β-SiC, Sc substitutional on Si, 3C polytype, charge 0, spin 1/2, about C3v symmetry, nucleus: C with 4 Si at 1.88 to 1.89 Å, 2.82 Å from the atom with the most spin, mean of 3 alike by DD-PBE0 on HSE06 geometries => isotropic ¹³C hyperfine coupling constant 10.1 MHz, anisotropic ¹³C HFC A_aniso (A∥ = A_iso + 2A_aniso) 6.78 MHz, spin density integrated over the atom's Voronoi cell 0.060 electrons
cubic diamond (C), substitutional Ni dopant, charge -2, spin 1, about C3v symmetry, nucleus: C with 4 C at 1.53 to 1.55 Å, 3.92 Å from the atom with the most spin, mean of 6 alike by DD-PBE0 on HSE06 geometries => isotropic ¹³C hyperfine coupling constant 12.7 MHz, anisotropic ¹³C HFC A_aniso (A∥ = A_iso + 2A_aniso) 1.24 MHz, spin density integrated over the atom's Voronoi cell 0.019 electrons